Computed values

Compound, Space group, Theory, Result
Cs1 O3 Sb1, No. 148, "the study of doping limits (r2SCAN+rVV10, against HSE06's band edges)", n-type doping limit below the CBM 0.64 eV; EF − EV at the p-type doping limit 1.70 eV
Al2 Si1 Te1, No. 122, "the study of doping limits (r2SCAN+rVV10, against HSE06's band edges)", n-type doping limit below the CBM 0.04 eV; EF − EV at the p-type doping limit 0.50 eV
B1 K1 S2, No. 167, "the study of doping limits (r2SCAN+rVV10, against HSE06's band edges)", n-type doping limit below the CBM 0.77 eV
Ga2 Si1 Te1, No. 122, "the study of doping limits (r2SCAN, against HSE06's band edges)", "n-type doping limit below the CBM 0.50 eV; EF − EV at the p-type doping limit 0.06 eV; min(n-type doping limit below CBM, p-type doping limit above VBM) 0.06 eV"
Ge1 Na2 S3, No. 14, "the study of doping limits (r2SCAN, against HSE06's band edges)", n-type doping limit below the CBM 1.10 eV
O6 Sc2 Te1, No. 150, "the study of doping limits (r2SCAN, against HSE06's band edges)", n-type doping limit below the CBM 0.93 eV; EF − EV at the p-type doping limit 1.78 eV
F4 Se1 Tb2, No. 166, "the study of doping limits (r2SCAN, against HSE06's band edges)", n-type doping limit below the CBM 0.79 eV; EF − EV at the p-type doping limit 0.96 eV
ZnHfN2, P3m1, "the study of doping limits (r2SCAN, against HSE06's band edges)", n-type doping limit below the CBM 1.102 eV; EF − EV at the p-type doping limit 1.19 eV